| crystal | space group | method | ΔE(VB1–VB2) [eV] |
|---|---|---|---|
| Na3GeSe3 | P21/c, monoclinic | r2SCAN+rVV10 | 0.10 |
| BaPt(CN)4·4H2O | C2/c | r2SCAN+rVV10 | 1.98 |
| tetragonal lithium metaborate | - | r2SCAN meta-GGA | 0.19 |
| ScGaTeO6 | P-31c, trigonal | r2SCAN meta-GGA | 0.00 |
| RbSnPS4 | P21/m, monoclinic | r2SCAN+rVV10 | 0.16 |
| C13H13N5O6 | P-1 | r2SCAN+rVV10 | 0.15 |
| Sr2CaTi3O9 | Fmm2, orthorhombic | r2SCAN meta-GGA | 0.00 |
| KLiCeO3 | P21/m, monoclinic | r2SCAN meta-GGA | 0.00 |
| potassium amidosulfate | Pbcm, orthorhombic | r2SCAN meta-GGA | 0.00 |
| Sr2OTe | P4/nmm, tetragonal | r2SCAN+rVV10 | 0.04 |
| SrSiP2 | C2/c | r2SCAN meta-GGA | 0.00 |
| Na2PmErTe4 | P2/m, monoclinic | r2SCAN+rVV10 | 0.00 |
| Rb3KSb2O5 | Cm, monoclinic | r2SCAN meta-GGA | 0.28 |
| 3R-moly disulfide | - | r2SCAN+rVV10 | 2.19 |
| PrTbH2I4 | P-6m2, hexagonal | r2SCAN+rVV10 | 0.31 |
| Cs2Rb2P2O7 | C2/m | r2SCAN meta-GGA | 0.02 |
| Sm4GaSbS9 | Aea2 | r2SCAN meta-GGA | 0.00 |
| NaLa5Se8 | I-4 | r2SCAN+rVV10 | 0.00 |
| C6H8N2O3 | P-1, triclinic | r2SCAN+rVV10 | 0.02 |
| Tl2BaP4O12 | I-4, tetragonal | r2SCAN meta-GGA | 0.47 |
| Li2Ba3V2O7Cl4 | C2/m, monoclinic | r2SCAN meta-GGA | 0.11 |
| Cs2Hg2I4Br2·H2O | Pc, monoclinic | r2SCAN+rVV10 | 0.01 |
| BaAg2Br4 | I-42d, tetragonal | r2SCAN+rVV10 | 0.05 |
| La2ZrSe5 | Pnma, orthorhombic | r2SCAN+rVV10 | 0.21 |